* CF2O adsorbed on Ru(0001): optB88-vdW//rev-vdW-DF2 (remark: the same calculation in rev-vdW-DF2 missed its lab check on binding energies; some starts fell apart, so it may be short-lived) harmonic free energy of adsorption at 10 Pa (200 °C) 0.35 eV, harmonic free energy of adsorption at 10 Pa (300 °C) 0.61 eV, harmonic free energy of adsorption at 10 Pa (400 °C) 0.87 eV
* interfacial O in a coherent heterostructure of Cu(111) and two h-BN layers, 0.66 nm² of interface per solute atom, surface cell ratio 1:1, relative rotation 0°, residual BN strain 0.7% / 0.7%: RPBE+D4 (remark: the same calculation in r2SCAN missed its lab check; an idealized interface, with no sites tried inside the BN; includes a transfer of charge that parted faces wouldn't have) Rice-Wang change in the work of separation per solute atom (negative if embrittling) (solute on the BN fracture surface) 2.91 eV
* gaseous ReO2Me, name: methyldioxorhenium: binary-encounter-Bethe (BEB) theory on Hartree-Fock orbitals with an ωB97M-V threshold (remark: not checked against measurements; Hartree-Fock's electronic state may differ from DFT's) total electron-impact ionization cross section at 10 eV 0.0817 Å², total electron-impact ionization cross section at 12 eV 0.345 Å², total electron-impact ionization cross section at 15 eV 0.944 Å², total electron-impact ionization cross section at 20 eV 2.82 Å², total electron-impact ionization cross section at 30 eV 5.87 Å², total electron-impact ionization cross section at 50 eV 8.65 Å²
* reaction Ru(EtCp)2(g) + [Al(CH3)2Cl]2(g) → RuAl(s) + Al(CH3)Cl2(g) + 2.12 cyclo[C(CHCH3)CHCHCHCH](g) + 7/10 H2(g) + 2.16 CH4(g): RPBE//rev-vdW-DF2 (remark: this method missed its lab check, putting depositions too far uphill) electronic reaction energy 0.90 eV, reaction free energy with each gas at 1 bar (200 °C) -2.16 eV, reaction free energy with each gas at 1 bar (300 °C) -2.73 eV, reaction free energy with each gas at 1 bar (400 °C) -3.29 eV